At the r2SCAN+rVV10 shifted to the HSE06 gap level, the indium plutonium tin chloride InPuSn2Cl8 in No. 2 shows a direct absorption edge (α = 1 μm⁻¹) of 3.22 eV, a computed absorption onset relative to the band gap of 0.39 eV, a direct absorption edge (α = 10 μm⁻¹) of 5.10 eV, a direct contribution to the absorption coefficient at 589 nm of 0.00 per μm and an ideal solar cell efficiency for a 0.5 μm thick absorber with direct absorption only of 1.6 %.
According to r2SCAN+rVV10 shifted to the HSE06 gap, SrSb2F12 in No. 2 has a direct absorption edge (α = 1 μm⁻¹) of 7.38 eV, a computed absorption onset relative to the band gap of 0.14 eV, a direct absorption edge (α = 10 μm⁻¹) of 7.85 eV, a direct contribution to the absorption coefficient at 589 nm of 0.00 per μm and an ideal solar cell efficiency for a 0.5 μm thick absorber with direct absorption only of 0.0 %.
At the r2SCAN shifted to the HSE06 gap level, the cesium cerium fluoride Cs2CeF6 in No. 164 shows a direct absorption edge (α = 1 μm⁻¹) of 5.76 eV, a computed absorption onset relative to the band gap of 0.30 eV, a direct absorption edge (α = 10 μm⁻¹) of 6.01 eV, a direct contribution to the absorption coefficient at 589 nm of 0.00 per μm and an ideal solar cell efficiency for a 0.5 μm thick absorber with direct absorption only of 0.0 %.
According to r2SCAN+rVV10 shifted to the HSE06 gap, Cs6AuH2Br3 in No. 12 has a direct absorption edge (α = 1 μm⁻¹) of 3.80 eV, a computed absorption onset relative to the band gap of 0.20 eV, a direct absorption edge (α = 10 μm⁻¹) of 4.48 eV, a direct contribution to the absorption coefficient at 589 nm of 0.00 per μm and an ideal solar cell efficiency for a 0.5 μm thick absorber with direct absorption only of 0.3 %.
At the r2SCAN+rVV10 shifted to the HSE06 gap level, the lithium yttrium cadmium bromide LiYCdBr6 in No. 163 shows a direct absorption edge (α = 1 μm⁻¹) of 4.66 eV, a computed absorption onset relative to the band gap of 0.17 eV, a direct absorption edge (α = 10 μm⁻¹) of 4.87 eV, a direct contribution to the absorption coefficient at 589 nm of 0.00 per μm and an ideal solar cell efficiency for a 0.5 μm thick absorber with direct absorption only of 0.0 %.
According to r2SCAN shifted to the HSE06 gap, the strontium mercury neptunium oxide Sr2HgNpO6 in No. 12 has a direct absorption edge (α = 1 μm⁻¹) of 3.29 eV, a computed absorption onset relative to the band gap of 0.54 eV, a direct absorption edge (α = 10 μm⁻¹) of 3.79 eV, a direct contribution to the absorption coefficient at 589 nm of 0.00 per μm and an ideal solar cell efficiency for a 0.5 μm thick absorber with direct absorption only of 2.9 %.
At the r2SCAN+rVV10 shifted to the HSE06 gap level, C6H8N10 in No. 14 shows a direct absorption edge (α = 1 μm⁻¹) of 3.98 eV, a computed absorption onset relative to the band gap of 0.12 eV, a direct absorption edge (α = 10 μm⁻¹) of 4.07 eV, a direct contribution to the absorption coefficient at 589 nm of 0.00 per μm and an ideal solar cell efficiency for a 0.5 μm thick absorber with direct absorption only of 0.0 %.
At the r2SCAN shifted to the HSE06 gap level, CaMg14ZnO16 in Pmmm shows a direct absorption edge (α = 1 μm⁻¹) of 6.13 eV, a computed absorption onset relative to the band gap of 0.79 eV, a direct absorption edge (α = 10 μm⁻¹) of 6.68 eV, a direct contribution to the absorption coefficient at 589 nm of 0.00 per μm and an ideal solar cell efficiency for a 0.5 μm thick absorber with direct absorption only of 0.0 %.
According to r2SCAN shifted to the HSE06 gap, SrMg2(PO4)2 in P-3 has a direct absorption edge (α = 1 μm⁻¹) of 7.62 eV, a computed absorption onset relative to the band gap of 0.93 eV, a direct absorption edge (α = 10 μm⁻¹) of 8.51 eV, a direct contribution to the absorption coefficient at 589 nm of 0.00 per μm and an ideal solar cell efficiency for a 0.5 μm thick absorber with direct absorption only of 0.0 %.
According to r2SCAN shifted to the HSE06 gap, Li4TiSnO6 in C2 has a direct absorption edge (α = 1 μm⁻¹) of 5.11 eV, a computed absorption onset relative to the band gap of 0.16 eV, a direct absorption edge (α = 10 μm⁻¹) of 5.17 eV, a direct contribution to the absorption coefficient at 589 nm of 0.00 per μm and an ideal solar cell efficiency for a 0.5 μm thick absorber with direct absorption only of 0.0 %.
At the r2SCAN shifted to the HSE06 gap level, K2Ca(TeO3)2 in R-3m shows a direct absorption edge (α = 1 μm⁻¹) of 4.93 eV, a computed absorption onset relative to the band gap of 0.04 eV, a direct absorption edge (α = 10 μm⁻¹) of 4.96 eV, a direct contribution to the absorption coefficient at 589 nm of 0.00 per μm and an ideal solar cell efficiency for a 0.5 μm thick absorber with direct absorption only of 0.0 %.
According to r2SCAN shifted to the HSE06 gap+SOC, BiGa3(BO3)4 in R32 has a direct absorption edge (α = 1 μm⁻¹) of 4.38 eV, a computed absorption onset relative to the band gap of 0.00 eV, a direct absorption edge (α = 10 μm⁻¹) of 4.53 eV, a direct contribution to the absorption coefficient at 589 nm of 0.00 per μm and an ideal solar cell efficiency for a 0.5 μm thick absorber with direct absorption only of 0.0 %.
At the r2SCAN shifted to the HSE06 gap level, SrCuBe2F8 in C2/m shows a direct absorption edge (α = 1 μm⁻¹) of 7.58 eV, a computed absorption onset relative to the band gap of 2.78 eV, a direct absorption edge (α = 10 μm⁻¹) of 7.80 eV, a direct contribution to the absorption coefficient at 589 nm of 0.00 per μm and an ideal solar cell efficiency for a 0.5 μm thick absorber with direct absorption only of 0.0 %.
According to r2SCAN+U+rVV10 shifted to the HSE06 gap, the potassium calcium titanium chloride KCaTiCl6 in No. 15 has a direct absorption edge (α = 1 μm⁻¹) of 2.93 eV, a computed absorption onset relative to the band gap of 0.13 eV, a direct absorption edge (α = 10 μm⁻¹) of 5.10 eV, a direct contribution to the absorption coefficient at 589 nm of 0.00 per μm and an ideal solar cell efficiency for a 0.5 μm thick absorber with direct absorption only of 1.2 %.
According to r2SCAN+rVV10 shifted to the HSE06 gap, RbNaReBr6 in P-31c has a direct absorption edge (α = 1 μm⁻¹) of 3.06 eV, a computed absorption onset relative to the band gap of 0.13 eV, a direct absorption edge (α = 10 μm⁻¹) of 3.17 eV, a direct contribution to the absorption coefficient at 589 nm of 0.00 per μm and an ideal solar cell efficiency for a 0.5 μm thick absorber with direct absorption only of 2.5 %.
According to r2SCAN shifted to the HSE06 gap, PbMg3(CO3)4 in No. 155 has a direct absorption edge (α = 1 μm⁻¹) of 6.07 eV, a computed absorption onset relative to the band gap of 0.01 eV, a direct absorption edge (α = 10 μm⁻¹) of 6.25 eV, a direct contribution to the absorption coefficient at 589 nm of 0.00 per μm and an ideal solar cell efficiency for a 0.5 μm thick absorber with direct absorption only of 0.0 %.
According to r2SCAN+U+rVV10 shifted to the HSE06 gap, the sodium cadmium chromium chloride NaCdCrCl6 in No. 163 has a direct absorption edge (α = 1 μm⁻¹) of 4.21 eV, a computed absorption onset relative to the band gap of 0.12 eV, a direct absorption edge (α = 10 μm⁻¹) of 4.81 eV, a direct contribution to the absorption coefficient at 589 nm of 0.00 per μm and an ideal solar cell efficiency for a 0.5 μm thick absorber with direct absorption only of 0.0 %.
According to r2SCAN shifted to the HSE06 gap+SOC, the bismuth tantalum oxide BiTaO4 in No. 8 has a direct absorption edge (α = 1 μm⁻¹) of 4.44 eV, a computed absorption onset relative to the band gap of 0.52 eV, a direct absorption edge (α = 10 μm⁻¹) of 4.58 eV, a direct contribution to the absorption coefficient at 589 nm of 0.00 per μm and an ideal solar cell efficiency for a 0.5 μm thick absorber with direct absorption only of 0.0 %.
At the r2SCAN shifted to the HSE06 gap level, the strontium copper mercury fluoride SrCuHg2F8 in No. 2 shows a direct absorption edge (α = 1 μm⁻¹) of 4.52 eV, a computed absorption onset relative to the band gap of 0.63 eV, a direct absorption edge (α = 10 μm⁻¹) of 6.00 eV, a direct contribution to the absorption coefficient at 589 nm of 0.00 per μm and an ideal solar cell efficiency for a 0.5 μm thick absorber with direct absorption only of 0.0 %.
According to r2SCAN+rVV10 shifted to the HSE06 gap, C4H11N2O6P in No. 4 has a direct absorption edge (α = 1 μm⁻¹) of 6.59 eV, a computed absorption onset relative to the band gap of 0.03 eV, a direct absorption edge (α = 10 μm⁻¹) of 6.66 eV, a direct contribution to the absorption coefficient at 589 nm of 0.00 per μm and an ideal solar cell efficiency for a 0.5 μm thick absorber with direct absorption only of 0.0 %.
At the r2SCAN shifted to the HSE06 gap+SOC level, ordered Rb0.5Na0.5TlI2 in No. 10 shows a direct absorption edge (α = 1 μm⁻¹) of 3.22 eV, a computed absorption onset relative to the band gap of 0.14 eV, a direct absorption edge (α = 10 μm⁻¹) of 3.88 eV, a direct contribution to the absorption coefficient at 589 nm of 0.00 per μm and an ideal solar cell efficiency for a 0.5 μm thick absorber with direct absorption only of 2.7 %.
At the r2SCAN+rVV10 shifted to the HSE06 gap level, the potassium thulium chloride KTmCl4 in No. 15 (remark: 4f levels left out) shows a direct absorption edge (α = 1 μm⁻¹) of 6.67 eV, a computed absorption onset relative to the band gap of 0.18 eV, a direct absorption edge (α = 10 μm⁻¹) of 6.86 eV, a direct contribution to the absorption coefficient at 589 nm of 0.00 per μm and an ideal solar cell efficiency for a 0.5 μm thick absorber with direct absorption only of 0.0 %.
At the r2SCAN+U shifted to the HSE06 gap level, CdMnO2Cl in No. 11 shows a direct absorption edge (α = 1 μm⁻¹) of 3.21 eV, a computed absorption onset relative to the band gap of 0.02 eV, a direct absorption edge (α = 10 μm⁻¹) of 3.70 eV, a direct contribution to the absorption coefficient at 589 nm of 0.00 per μm and an ideal solar cell efficiency for a 0.5 μm thick absorber with direct absorption only of 2.3 %.
At the r2SCAN shifted to the HSE06 gap level, RbHP2O6 in No. 15 shows a direct absorption edge (α = 1 μm⁻¹) of 7.94 eV, a computed absorption onset relative to the band gap of 0.70 eV, a direct absorption edge (α = 10 μm⁻¹) of 9.21 eV, a direct contribution to the absorption coefficient at 589 nm of 0.00 per μm and an ideal solar cell efficiency for a 0.5 μm thick absorber with direct absorption only of 0.0 %.